Calculated properties

Calculations on Sr2Cu2Cr2TeS5 in #6 (using the Ba2Cu2Cr2TeS5 cell parameters) with DFT (r2SCAN) yield a θ_D^el of 286.8 K. With PET-OMat-S (machine-learned potential), we obtain for Co4AgAl5 in P4/mmm a K_0 of 144 GPa. Calculations on InGaB2As4 in #1 (using the InGaB2P4 cell parameters) with hybrid DFT (HSE06) yield a theoretical direct gap E_g,dir of 0.864 eV. With DFT-PBEsol, we obtain for YSbS in #59 (using the YAsS cell parameters) a K_0 of 141 GPa. With PBEsol+D3, we obtain for MgCd2HgSe4 in #156 an E_form of -0.62 eV atom⁻¹. Calculations on CsNa2Bi in Fm-3m (on the lattice of CsNa2Sb) with GW (G₀W₀@HSE06) yield a theoretical band gap of 1.27 eV. Calculations on RbYbSe2 in #166 (using the RbEuSe2 cell parameters) with MVS (remark: 4f levels left out) yield a theoretical direct gap E_g,dir of 3.535 eV. With rVV10, we obtain for Sn2CdS3 in #139 (ordered I4mm structure) (remark: doubtful: it includes the strain energy of another functional's geometry) a relative energy vs. I4/mmm ordering of 0.072 meV/atom. With TASK, we obtain for WC-type niobium(III) nitride (applied [0001]–[11-20] shear of +1.5%) a theoretical band gap of 0.00 eV. In experiments on unstrained NbN (phase not stated), the band gap is 0 eV (a metal, no gap). With LAK, we obtain for In3Y4BN8 in #156 (at 5 GPa) an electron effective mass m* of 0.16 m_0. Calculations on Cr2PtB2 in #71 (using the Cr2NiB2 cell parameters) with hybrid DFT (HSE06) yield a theoretical band gap of 0.00 eV. Calculations on Rb2PbBr4 in #12 with PET-MAD-S 1.6 (machine-learned potential) (remark: doubtful: it relaxed to a cell whose proportions differ from the given one's by over 8%) yield a volume per atom of 37.5 Å³/atom. With PET-MAD-S 1.6 (machine-learned potential), we obtain for ZrAgF6 in #225 (remark: without LO-TO splitting) an ω_max(Γ) of 628 1/cm. With DFT (r2SCAN), we obtain for In4GeBi2Te in #121 a volume per atom of 35.6 Å³/atom. With DFT-PBEsol, we obtain for AlBN2 in #156 a static k value of 10.3. Calculations on TiCo7 in P-6m2 with DFT-PBEsol (remark: doubtful) yield a polycrystalline transverse sound velocity of 3.283 km/s and a θ_D^el of 495.5 K.